## alpha-Al2O3, aluminum-site platinum (Pt_Al), charge state -3, off-center Pt, free-carrier scattering neglected, defect concentration 1×10²⁰ cm⁻³, directionally averaged
HSE06 (partly with r2SCAN force constants) + T-matrix and Boltzmann transport results
remark: the same calculation in r2SCAN missed its lab check on dopants that give free carriers; the defect's scattering is probably a little low; may not be converged in the phonon mesh
lattice thermal conductivity at 300 K with defect scattering from force-constant changes only: 23.3 W/(m·K)

## gaseous W(CO)3(N2), name: tricarbonyl(dinitrogen)tungsten
binary-encounter-Bethe (BEB) theory on G0W0 levels//ωB97X-D3(BJ) results
remark: not checked against measurements
electron-impact ionisation rate coefficient for Maxwellian electrons at kT = 2 eV: 1.2e-15 m³/s
electron-impact ionisation rate coefficient for Maxwellian electrons at kT = 3 eV: 6.6e-15 m³/s
electron-impact ionisation rate coefficient for Maxwellian electrons at kT = 5 eV: 3.2e-14 m³/s
electron-impact ionisation rate coefficient for Maxwellian electrons at kT = 10 eV: 1.4e-13 m³/s

## wurtzite AlN, beryllium–carbon complex (Be_Al–C_N), lowest formation energy configuration for each q
HSE06 results
remark: the pair may not be bound; its two charges lie on unlike sites or axes; not checked against measurements
(-1/-2) charge transition level above the VBM at -1.5% hydrostatic volume change: 2.882 eV
(-1/-2) charge transition level above the VBM at +1.5% hydrostatic volume change: 2.866 eV
thermodynamic transition level ε(-1/-2) relative to the valence band maximum under -2% biaxial strain in the (001) plane: 3.073 eV
thermodynamic transition level ε(-1/-2) relative to the valence band maximum under +2% biaxial strain in the (001) plane: 2.620 eV
CTL (-1/-2) from the valence band edge at -1% strain, [100] uniaxial loading, most favourable orientation: 2.914 eV
CTL (-1/-2) from the valence band edge at +1% strain, [100] uniaxial loading, most favourable orientation: 2.828 eV

## amorphous indium zinc oxide with an atomic In:Zn ratio of 2:1, O atom (neighbours Zn at 2.13 Å (which has 4 O), In at 2.16 Å (6 O), In at 2.16 Å (5 O), In at 2.24 Å (6 O); 1.73 Å from the defect) at an O vacancy (charge +2; the missing O was bonded to 3 In and 1 Zn; nearest metals Zn at 2.0 Å, In at 2.4 Å, In at 2.5 Å, In at 2.6 Å and In at 3.3 Å), broadening width 1 eV, energies corrected to reproduce the experimental peak in ZnO
r2SCAN with a full core hole results
remark: such values missed their lab check; a learned potential made the glass
O K-edge onset energy (σ = 0.25 Mb): 531.43 eV
center of gravity of the O K-edge absorption from 528 to 548 eV: 538.19 eV
energy position of peak 1 of 3 in the O K-edge X-ray absorption near-edge structure: 533.7 eV
energy of the 2nd of 3 maxima in the oxygen K-edge X-ray absorption spectrum: 539.6 eV
O K-edge photoabsorption peak location (no. 3 of 3): 542.8 eV

## amorphous indium zinc oxide with an atomic In:Zn ratio of 5:1, metal atom (of those within 4 Å) whose 1s level changes most at an O vacancy (charge +2)
r2SCAN results
remark: such values missed their lab check, which had only other elements; a learned potential made the glass; some sites aren't minima in HSE06; some sites include a lasting rearrangement of the glass
average absolute ¹¹⁵In quadrupole coupling constant C_Q for the 4 sites where In is bonded to 6 O: 224 MHz

## HfO2 [Pca21], C on O's site next to Mg on Hf's site, charge +1, spin 1/2, on the O site with 3 Hf at a mean 2.10 Å, about C1 symmetry, nucleus: O with 4 Hf at 2.09 to 2.29 Å, 2.59 Å from the atom with the most spin
HSE06 results
remark: the electron may be partly the host's own
p-orbital spin population in the atom's PAW sphere: 0.013 electrons

## insertion reaction VOCl3 + SiCl2 → VO(SiCl3)Cl2 in the gas phase
r2SCAN-D4//ωB97X-D3(BJ) results
remark: the same calculation in ωB97M-V missed its lab check on activation energies; part of the path wasn't followed, so the barrier may be higher
ΔH‡(298 K) from separated reactants on the singlet surface: -6.2 kJ mol⁻¹

## RuCp2/Ru(10-10) adsorption system with no coadsorbates, coverage 1.09 per nm², reacted: split into RuC10H9 (on Ru) and H (on Ru), 4 Ru-C and 1 C-H bonds opened
r2SCAN+rVV10 results
remark: this method missed its lab check; other products may be lower
energy of reactive adsorption from the gas phase, negative for exothermic adsorption: -4.40 eV